With r2SCAN, we obtain for post-perovskite CaRhO3 a spin polarisation of a current along its best direction of 0.0 %, a largest altermagnetic splitting of 0.00 eV, a mean altermagnetic splitting of 0.000 eV and a lead of the best altermagnetic order over the best other of -49.1 meV per magnetic atom. Calculations on FeO (I4_1/a, tetragonal) with r2SCAN+U yield a spin polarisation of a current along its best direction of 0.0 %, a largest altermagnetic splitting of 0.00 eV, a mean altermagnetic splitting of 0.000 eV and a lead of the best altermagnetic order over the best other of -6.2 meV per magnetic atom. With r2SCAN, we obtain for CrSbS3 (Pnma) a spin polarisation of a current along its best direction of 0.0 %, a largest altermagnetic splitting of 0.00 eV, a mean altermagnetic splitting of 0.000 eV and a lead of the best altermagnetic order over the best other of -3.1 meV per magnetic atom. Calculations on Fe2VO5F (Cc, monoclinic) with r2SCAN+U yield a spin polarisation of a current along its best direction of 0.0 %, a largest altermagnetic splitting of 0.00 eV, a mean altermagnetic splitting of 0.000 eV and a lead of the best altermagnetic order over the best other of -32.5 meV per magnetic atom. Calculations on Co2O(SO4) (I4_1/amd, tetragonal) with r2SCAN+rVV10 yield a spin polarisation of a current along its best direction of 0.0 %. Calculations on RbFeF4 (P4/mmm, tetragonal) with r2SCAN+U yield a spin polarisation of a current along its best direction of 0.0 %, a largest altermagnetic splitting of 0.00 eV and a mean altermagnetic splitting of 0.000 eV. With r2SCAN, we obtain for KCuPdF6 (Pmmm, orthorhombic) a spin polarisation of a current along its best direction of 0.0 %, a largest altermagnetic splitting of 0.00 eV and a mean altermagnetic splitting of 0.000 eV. With r2SCAN, we obtain for Ca2CuFeO3S (P4/nmm, tetragonal) a spin polarisation of a current along its best direction of 0.0 %, a largest altermagnetic splitting of 0.00 eV and a mean altermagnetic splitting of 0.000 eV. With r2SCAN+U, we obtain for FeSbO4 (P2_1/c, monoclinic) a spin polarisation of a current along its best direction of 0.0 %, a largest altermagnetic splitting of 0.00 eV, a mean altermagnetic splitting of 0.000 eV and a lead of the best altermagnetic order over the best other of -3.8 meV per magnetic atom. With r2SCAN, we obtain for wurtz-kesterite Ag2FeSiS4 a spin polarisation of a current along its best direction of 0.0 %, a largest altermagnetic splitting of 0.00 eV, a mean altermagnetic splitting of 0.000 eV and a lead of the best altermagnetic order over the best other of -1.3 meV per magnetic atom. With r2SCAN, we obtain for PbLa2CuO6 (P21/c) a spin polarisation of a current along its best direction of 0.0 %, a largest altermagnetic splitting of 0.00 eV, a mean altermagnetic splitting of 0.000 eV and a lead of the best altermagnetic order over the best other of -5.4 meV per magnetic atom. Calculations on hexagonal Rb2MnF6 with r2SCAN+U yield a spin polarisation of a current along its best direction of 0.0 %, a largest altermagnetic splitting of 0.00 eV, a mean altermagnetic splitting of 0.000 eV and a lead of the best altermagnetic order over the best other of -0.3 meV per magnetic atom.